Q: What does LAK on r2SCAN geometries give for an O atom (bonded to 1 In, 1 Ga and 1 Zn at 1.82 to 2.09 Å) in amorphous In-Ga-Zn-O (In:Ga:Zn = 2:3:1) (defect-free, melt-quenched sample 5) (remark: such values missed their lab check; a learned potential made the glass)?
A: The quadrupole coupling C_Q of ¹⁷O is 4.88 MHz.

Task: estimate the r2SCAN with semicore states result for an O atom (bonded to 2 In and 2 Ga at 1.87 to 2.59 Å) in amorphous In-Ga-Zn oxide (In:Ga:Zn = 3:2:1) (defect-free, quenched sample 6) (remark: such values missed their lab check; a learned potential made the glass).
Answer: quadrupole coupling C_Q of ¹⁷O 3.42 MHz

Task: estimate the r2SCAN with semicore states result for an O atom (bonded to 1 In and 3 Ga at 1.93 to 2.26 Å) in amorphous InGaO_x (In/Ga = 1/5) (defect-free, melt-quenched sample 4) (remark: such values missed their lab check; a learned potential made the glass).
Answer: quadrupole coupling C_Q of ¹⁷O -1.48 MHz

Task: estimate the r²SCAN result for an O atom (bonded to 1 Ga and 2 Zn; 2.70 Å from the defect) at interstitial H (charge +1; as a hydroxyl; nearest metals Ga at 2.6 Å, In at 2.7 Å, In at 2.7 Å, Ga at 3.0 Å and Zn at 3.4 Å) in am-InGaZnO4 (remark: such values missed their lab check; a learned potential made the glass; includes a lasting rearrangement of the glass).
Answer: quadrupole coupling C_Q of ¹⁷O 6.25 MHz and field-gradient asymmetry η 0.22